When a S dopant on a Se site in BiAl₂Se₄ [P4/nnc, tetragonal] (in the growth that favours it most) is calculated with r2SCAN+rVV10 with HSE06 band edges, the formation energy at the VBM for charge state 0 is 0.07 eV. We ran r2SCAN with HSE06 band edges on Cl on O's site in smithsonite (ZnCO3) [R-3c] (in the growth that favours it most) and found that its formation energy at the VBM for charge state +1 is 0.37 eV, its formation energy at the VBM for charge state 0 is 4.44 eV and its formation energy at the VBM for charge state -1 is 8.16 eV. When SiN₂(201) surface [Pa3̄, cubic] (terminated by N over N and 2 Si, from the bulk band edges) is calculated with r2SCAN meta-GGA, the electron affinity is 1.17 eV. When a P antisite on the Si site in CdSiP₂ chalcopyrite is calculated with r2SCAN with HSE06 band edges, the luminescence band width at room temperature for capture of a hole by the defect with charge 0 is 0.33 eV. We ran HSE06 hybrid DFT on the complex formed by a La dopant on a Hf site and an Y dopant on a Hf site in HfO₂ [Pca2₁, orthorhombic] (remark: shallow levels aren't counted) and found that its lowest stable net charge is -2 e. We ran r2SCAN meta-GGA on La₅Ni₂Al₃(110) surface [Cmcm, orthorhombic] (terminated by La over La₂Al) and found that its displacement of surface lanthanum atoms away from the middle of the slab is -0.04 Å. We ran r2SCAN meta-GGA on Ag₂CuPSe₄ [I4̄, tetragonal] and found that its calculated minimum direct energy gap is 0.64 eV. When La on Ba's site in Ba4SeS3 [Cmmm] (site 4g at 0.24 0 0, in the growth that favours it most) is calculated with r2SCAN+rVV10 with HSE06 band edges (remark: further charges may be stable), the formation energy with the Fermi level at midgap is -1.11 eV.